{"formula": "the reaction RuCl4* + AlCl2* → AlCl3* + RuCl3* on Al-terminated RuAl(100)", "xc": "harmonic transition-state theory on rev-vdW-DF2", "remark": "this method missed its lab check on barriers; a bond is so stretched that an adsorbate may be little more than its pieces; the saddle is only one stage's, and another may be higher; DFT didn't follow the whole path", "log10 of the backward rate constant in s⁻¹ (300 °C, per site at unit coverages)": 2.8}
{"formula": "dissociative ionization of gaseous C2F5CN to CF2CN⁺ + CF3 + 2e⁻ by electron impact", "case": "parent molecule: pentafluoropropionitrile", "xc": "CCSD(T)//ωB97X-D3(BJ)", "thermochemical threshold energy at 0 K [eV]": 13.28}
{"formula": "8-cation-layer CeO2(110) slab (fluorite, Fm-3m) in vacuum", "case": "after adsorption of 4 H2O per 42 Å² on each of the two surfaces", "xc": "r2SCAN+rVV10", "remark": "not checked against measurements", "surface stress along the cell's 5.43 Å edge (positive if tensile) [N/m]": 1.50, "surface stress perpendicular to the cell's 5.43 Å edge (positive if tensile) [N/m]": 0.30, "magnitude of the shear surface stress along the cell's 5.43 Å edge [N/m]": 0.01}
{"formula": "gas-phase reaction Si(NMe2)3(OtBu) → Si(NMe2)3 + OtBu", "xc": "CCSD(T)//PBE0-D3(BJ)", "remark": "not checked against measurements", "bond dissociation enthalpy at 298 K [kJ/mol]": 516.6}
{"formula": "MoSi2-type Zr2Pd", "sg": "#139", "case": "r2SCAN-optimized geometry", "xc": "hybrid DFT (HSE06)", "product ρλ of resistivity and mean free path (constant mean free path, along a) [×10⁻¹⁶ Ω m²]": 12.0, "product ρλ of resistivity and mean free path (constant mean free path, along c) [×10⁻¹⁶ Ω m²]": 14.4, "product ρλ of resistivity and mean free path (constant mean free path, from the conductivity's mean over directions) [×10⁻¹⁶ Ω m²]": 12.7}
{"formula": "non-crystalline InGaZnO4 formed by cooling at 3 kelvin per picosecond", "case": "O atom (neighbours Ga at 2.03 Å (which has 4 O), In at 2.15 Å (6 O), In at 2.29 Å (5 O), In at 2.37 Å (6 O); 2.38 Å from the defect) at an O vacancy (charge +1; the missing O was bonded to 1 In, 1 Ga and 1 Zn; nearest metals Ga at 1.6 Å, Zn at 1.8 Å, In at 2.0 Å, Zn at 3.4 Å and In at 3.4 Å)", "xc": "LAK on r2SCAN geometries", "remark": "not checked against measurements; a learned potential made the glass; this form is never the stable one in HSE06", "isotropic ¹⁷O hyperfine coupling [MHz]": -128, "principal ¹⁷O hyperfine value (smallest in size) [MHz]": -109, "principal ¹⁷O hyperfine value (middle in size) [MHz]": -110, "principal ¹⁷O hyperfine value (largest in size) [MHz]": -166}
{"formula": "bare tungsten(110)", "case": "tricarbonyl(cycloheptatriene)molybdenum adsorbed on a full inhibitor layer of trimethoxy(propyl)silane (bound by Si(nPr)(OMe)3 → SiC5H13O2* + CH2O* + ½ H2; 2.0 per nm²), less one molecule per cell,, in-plane cell area 1.48 nm²", "xc": "rev-vdW-DF2//r2SCAN+rVV10", "remark": "not checked against measurements; the adsorbed molecule has taken so much charge that it has all but reacted; the reference layer relaxed to a lower form", "molecular adsorption energy (negative if bound) [eV]": -4.95}
{"formula": "α-cristobalite SiO2(101) slab with single (Q3) silanols at a coverage of 4.9 nm⁻²", "case": "O atom (in Cl3H2HfO3Sn; bonded to Sn and Hf; accepting an H bond from O) of the adsorbed product of the step Sn-O-H* + HfCl4 → Sn-O-HfCl3* + HCl (earlier: SnCl4 binds at O-H and loses Cl as HCl, then H2O replaces the grafted group's Cl with OH, releasing HCl (three times)), 0.61 nm⁻² coverage", "xc": "HSE06 ΔSCF on r2SCAN+rVV10 geometries", "remark": "its lab check passed, but had no case like this; the product may have lower forms", "core-level O 1s binding energy (from the vacuum level of the adsorbate-free surface, calibrated to one measured line) [eV]": 536.75, "core-level O 1s binding-energy shift (relative to the substrate's own line) [eV]": -1.20}